hcp Mg (P63/mmc), -2.4% biaxial strain in the (11-20) plane, other dimensions held / vdW-DF-cx (remark: doubtful) / density of states within about 0.2 eV of the Fermi energy 0.358 states/eV per atom
GaCrP (gallium chromium phosphide) (P-62m, #189) / RPBE / density of states within about 0.2 eV of the Fermi energy 0.722 states/eV per atom / spin polarisation of the electronic states near the Fermi level -3.71 % / largest local magnetic moment (spin contribution) 0.647 μ_B
L10 NiFe, +3% uniaxial deformation along [001], cell otherwise fixed / revPBE / density of states within about 0.2 eV of the Fermi energy 0.684 states/eV per atom / Fermi velocity averaged over the Fermi surface 4.508 10⁵ m/s / spin polarisation of the electronic states near the Fermi level -51.13 % / largest local magnetic moment (spin contribution) 2.733 μ_B / strain-induced change in total energy 10.08 meV per atom / longitudinal stress in uniaxial tension (+) or compression (−) 7.095 GPa; vs measured: unstrained Fe0.5Ni0.5 (alloy, Fm-3m): ordered moment 2.54 μB (single crystal, for Fe, 300 K, disordered, neutron scattering)
beta′-AgZn (Pm-3m, #221) / r²SCAN / density of states within about 0.2 eV of the Fermi energy 0.230 states/eV per atom / Fermi velocity averaged over the Fermi surface 14.76 10⁵ m/s
Ta3NbC4 (tantalum niobium carbide) (C2/m, #12), ε_[010] = -0.8%, uniaxial / LDA / density of states within about 0.2 eV of the Fermi energy 0.343 states/eV per atom
TiMo3CN3 (P3m1, #156), +0.8% biaxial strain parallel to (0001) / r²SCAN / density of states within about 0.2 eV of the Fermi energy 0.320 states/eV per atom / strain-induced change in total energy 2.774 meV per atom / average in-plane stress (tensile positive) 5.575 GPa
1T-vanadium ditelluride, ε_[0001] = +2%, uniaxial / LDA (VWN) / density of states within about 0.2 eV of the Fermi energy 0.900 states/eV per atom / Fermi velocity averaged over the Fermi surface 2.893 10⁵ m/s / largest local magnetic moment (spin contribution) 0.000 μ_B
intermetallic BeNi (Pm-3m, #221), +1.6% biaxial strain parallel to (001) / GGA-PBE / density of states within about 0.2 eV of the Fermi energy 0.460 states/eV per atom / Fermi velocity averaged over the Fermi surface 4.788 10⁵ m/s / strain-induced change in total energy 2.556 meV per atom / average in-plane stress (tensile positive) 3.447 GPa